First-principles data

We ran harmonic free energies on optB88-vdW//rev-vdW-DF2 on an adlayer of NO on Si-terminated HfSi(210) (axes b < c < a) (1.07 nm² cell) (remark: not checked against measurements; rough, and ignores reactions) and found that its coverage in equilibrium with 10 Pa of NO at 400 °C is 5.6 per nm².
When the aqueous cleavage of the Si-N bond of Si(NH2)3-NH2 (a cluster model of silicon nitride) by HF (3 further explicit waters, etchant at 1 mol/L, associative path) is calculated with LC-ωPBE-D3(BJ)/SMD//B3LYP-D4 (remark: this method missed its lab check), the reactant-complex free energy at 25 °C, referenced to the free reactants is -9.1 kJ mol⁻¹, the Gibbs energy of activation Δ‡G for TS1 measured from the isolated reactants (formation of the Si-F bond, 25 °C) is 5.8 kJ mol⁻¹, the G_rel of the intermediate (adduct, 25 °C, separated reactants as reference) is -52.5 kJ mol⁻¹, the Gibbs free energy change ΔG on going from the separated reactants to the second TS (Si–N scission) at 25 °C is -29.1 kJ mol⁻¹ and the Gibbs free energy of the product complex relative to the separated reactants at 25 °C is -96.3 kJ mol⁻¹.
We ran HSE06 on r²SCAN+rVV10 geometries on Mg-doped tetragonal (P42/nmc) Hf0.5Zr0.5O2 with Mg on 3.12% of cation sites and compensating vacancies on 1.56% of O sites (clamped to the polar phase's (001) plane at -1% biaxial strain, in its own lowest orientation, one quasi-random Zr16Hf15MgO63 cell) (remark: the same calculation in r2SCAN+rVV10 missed its lab check) and found that its ΔE vs. polar Pca21 film is 38.8 meV per formula unit.
When a free-standing (100) film of 6 cation layers cut from polar orthorhombic (Pca21) HfO2 (polar axis c, with 1 HF taken up on each face per 25 Å² cell) is calculated with r²SCAN+rVV10 (remark: not checked against measurements), the cation Bader charge averaged over cation layer 1 on both sides (layer 1 = outermost) is 2.66 e, the cation Bader charge averaged over cation layer 2 on both sides (layer 1 = outermost) is 2.66 e and the cation Bader charge averaged over cation layer 3 on both sides (layer 1 = outermost) is 2.66 e.
When F-doped amorphous Ga-Zn-O (one F_O, Ga:Zn = 1:2) (at an O site originally bonded to Ga at 1.82 Å, Zn at 1.92 Å, Zn at 1.99 Å, Fermi level at the conduction band minimum, against ½F2 and ½O2) is calculated with r2SCAN meta-GGA (remark: a learned potential made the glass; not checked against measurements; one site in one model), the E_f (q = +1) is -0.86 eV.
We ran rev-vdW-DF2 on a cluster of 6 Ru atoms on pristine, unpassivated wurtzite ZnO(10-10) (lowest form found, unreacted with the surface) (remark: the same calculation in r2SCAN+rVV10 missed its lab check; rests on an intact structure that is metastable against reacting with the surface) and found that its binding energy per atom relative to isolated adatoms (positive = bound) is 2.61 eV, its dissociation energy for loss of one atom as an isolated adatom is 3.93 eV and its splitting energy into 4-atom + 2-atom adsorbed clusters is 4.37 eV.
We ran r²SCAN+rVV10 on the reaction Al* + 3 F* + 2 Sn(acac)2(g) → Al vacancy + AlF(acac)2(g) + 2 SnF(acac)(g) at a top Al atom (originally bonded to 2 O and 2 F) on am-Al2O3 with 7.2 F per nm² of surface (1.11 nm² cell) (remark: this method missed its lab check on which materials etch; one patch of a glass that a learned potential made; the surface is metastable, as it has a lower form) and found that its energy of the overall reaction per atom removed is 1.76 eV.
When a surface W atom (bonded to 10 W, and to C and Ru of the adsorbate; 0.1 Å above the adsorbate-free surface's top heavy atom; one of 2 alike) beside intact adsorbed (2,4-dimethylpentadienyl)(ethylcyclopentadienyl)ruthenium on clean W(110) (coverage 0.88 per nm²) is calculated with r²SCAN+rVV10 (remark: partly dissociated, with a bond stretched by over 18%), the minimum W–W bond length is 2.71 Å, the length of the longest tungsten–tungsten bond is 3.26 Å, the r(W_surf–C_ads) is 2.44 Å and the r(W_surf–Ru_ads) is 2.78 Å.
We ran HSE06 on r²SCAN geometries (VASP) on Bi substituting for Si at the (111) coherent twin boundary in silicon [Fd-3m, cubic] (charge 0, with its carrier, as in a heavily doped crystal) (remark: not checked against measurements; the cell has little or no gap) and found that its segregation energy at the site closest to the fault plane (negative = bound) is -0.046 eV and its segregation energy at the lowest-energy site near the fault (negative = bound) is -0.052 eV.
We ran HSE06 on r²SCAN geometries on an O atom (bonded to 1 Ga and 2 Zn; 3.22 Å from the defect) at an O vacancy holding two H (charge 0; as two H on metals; the missing O was bonded to 1 Ga and 3 Zn; nearest metals Ga at 1.8 Å, Zn at 2.0 Å, Zn at 2.2 Å, Zn at 2.2 Å and Ga at 3.0 Å) in amorphous In-Ga-Zn oxide (In:Ga:Zn = 1:3:2) (remark: such values missed their lab check; a learned potential made the glass) and found that its NQCC C_Q for ¹⁷O is 4.86 MHz.
When calcium fluoride [Fm-3m, cubic] (fluorite-type structure, in shear on (001) along [110], other stresses relaxed) is calculated with r2SCAN meta-GGA (remark: past the first instability in r2SCAN), the lowest vibrational frequency of a small supercell strained 21% in shear (rigid translations removed, imaginary shown as negative) is -2.16 THz and the lowest vibrational frequency of a small supercell strained 24.5% in shear (rigid translations removed, imaginary shown as negative) is -2.95 THz.
We ran LC-ωPBE-D3(BJ)/SMD//B3LYP-D4 on the Si-Si bond-breaking attack of HF2⁻(aq) on the SiH2(OH)-Si(SiH3)3 cluster model of silicon (3 further explicit waters, etchant at 1 mol/L, associative path) (remark: this method missed its lab check) and found that its Gibbs energy of activation at 25 °C taken as the largest increase from the reactants or any preceding minimum is 53.1 kJ mol⁻¹ and its log10 k (Eyring, per bond, k in s⁻¹, 25 °C, 1 M etchant) is 3.5.
When AlBrI on the mixed aluminum/scandium-terminated Al3Sc (111) surface is calculated with rev-vdW-DF2 (remark: this method missed its lab check), the ΔE_f [Al(s), HBr(g), HI(g), H2(g) reference] is -3.37 eV.
We ran HSE06-D3//r²SCAN+rVV10 on CHF3 on the fully Si–OH terminated 4H-SiC(0001) surface (coverage 1.02 per nm², intact) (remark: not checked against measurements; an idealized termination) and found that its ΔE_ads (negative means binding) is -0.20 eV.
We ran r2SCAN meta-GGA on an O atom (bonded to 1 In, 1 Ga and 1 Zn; 2.83 Å from the defect) (the higher in shift of 2 such) at an O vacancy holding two H (charge 0; as two H on metals; the missing O was bonded to 3 In and 1 Ga; nearest metals Ga at 1.9 Å, In at 2.3 Å, In at 2.4 Å, In at 2.8 Å and In at 3.6 Å) in InGaZnO4 (amorphous, low density, 5.53 g/cm³) (remark: not checked against measurements; a learned potential made the glass; includes a lasting rearrangement of the glass; with the core hole its sign may differ) and found that its initial-state chemical shift of the O 1s binding energy from its mean in the defect-free film is 0.18 eV and its O 1s binding energy shift without final-state effects, relative to the same atom in the absence of the defect is -0.01 eV.
We ran r²SCAN-D4//ωB97X-D3(BJ) on the gas-phase dissociative electron attachment e⁻ + SbEt2 → SbEt⁻ + C2H5 (remark: not checked against measurements) and found that its thermochemical onset at 0 K is 0.90 eV.
We ran transition-state theory on optB88-vdW//r²SCAN+rVV10 on the reaction Ru(dmbd)(CO)3 → Ru(dmbd)(CO)2* + CO* (Ru(dmbd)(CO)3 = tricarbonyl(2,3-dimethylbutadiene)ruthenium) at a full inhibitor layer of aniline (bound by aniline → C6H6N* + ½ H2; 4.5 per nm²), less one molecule per cell, on clean TiN(100) (1.78 nm² cell, gas at 10 Pa) (remark: not checked against measurements; with estimated vibrations) and found that its Arrhenius activation energy of the reaction from the adsorbed state at 250 °C is 1.19 eV, its log10 of the rate constant from the adsorbed state in s⁻¹ at 250 °C is 1.6 and its log10 of the forward turnover frequency in s⁻¹ at 250 °C, neglecting the reverse reaction is -7.6.
We ran r²SCAN-D4/SMD//B3LYP-D4 on the aqueous cleavage of the Si-Si bond of SiF-Si across the dimer of a nine-atom cage cut from Si(100) and capped with H (a cluster model of silicon) by F⁻ (3 further explicit waters, etchant at 1 mol/L, associative path) (remark: this method missed its lab check; the change with temperature is unreliable) and found that its log10 k (Eyring, per bond, k in s⁻¹, 80 °C, 1 M etchant) is 6.4.
We ran DFT (PBEsol) on the Si monovacancy on the Si termination of CuAl2-type Ta2Si(211) (top atoms shifted to the lowest form found in the cut's own cell) (remark: the same calculation in r2SCAN missed its lab check on pure metals' adatoms; this form of the face wouldn't be stable in equilibrium) and found that its energy barrier to migration parallel to [-111] is 1.32 eV, its diffusion activation energy parallel to [-111], including the defect formation energy, for the stoichiometric crystal at 300 °C is 1.50 eV, its barrier height for migration crosswise to [-111] is 2.59 eV and its activation energy Q for diffusion transverse to [-111], formation plus migration, at exact stoichiometry and 300 °C is 2.77 eV.
When defective CaTiO3 in the perovskite structure with 1 Ca vacancy and 2 Ti-site Ta per 8 f.u. (lowest arrangement found, stress-free, space group P1) is calculated with r²SCAN+rVV10 (remark: not checked against measurements), the largest deviation of O from its ideal lattice site is 0.52 Å.
When the Vac_Sn defect in rutile tin dioxide [P42/mnm, tetragonal] (charge -2, spin 1, about Ci symmetry, nucleus: Sn with 6 O at 2.04 to 2.07 Å, 3.96 Å from the atom with the most spin, mean of 2 alike) is calculated with r²SCAN on HSE06 geometries (remark: this charge is never the stable one; the isotropic part lacks core polarization), the a_iso(¹¹⁹Sn) is 14.6 MHz and the axial component b of the tin-119 hyperfine tensor (A∥ = A_iso + 2b) is -0.26 MHz.
When the cleavage of HCl* to Cl* + H* on Mo(110) with a preadsorbed O adlayer of areal density 10.7 nm⁻² (1.12 nm² cell) is calculated with harmonic transition-state theory on r²SCAN+rVV10//rev-vdW-DF2 (remark: the same calculation in rev-vdW-DF2 missed its lab check on clean surfaces' barriers; the layer has a lower arrangement that the search missed; any barrier to entering the layer is left out; the saddle is mainly another motion than the bond's breaking), the log10 of the reactive sticking coefficient at 300 °C, neglecting site blocking by the layer is -0.2.
When the reaction BH3(g) → BH2* + H* (dissociative adsorption) at the two atoms of one dimer (bare Si and bare Si) on clean Si0.5Ge0.5(001)-(2×1) surface (2.46 nm² cell) is calculated with rev-vdW-DF2//r²SCAN+rVV10 (remark: r2SCAN+rVV10 missed its lab check on barriers; one random arrangement of the alloy), the E_a (relative to the adsorbed state) is 0.09 eV, the saddle-point energy relative to the separated reactants is -1.80 eV and the backward reaction barrier is 0.03 eV.
We ran RPBE//rev-vdW-DF2 on decomposition of adsorbed CH2NC to adsorbed CH2 and adsorbed CN on Al/Co-terminated CoAl(110) (remark: not checked against measurements) and found that its surface reaction energy ΔE, each adsorbate in its own cell is -0.07 eV.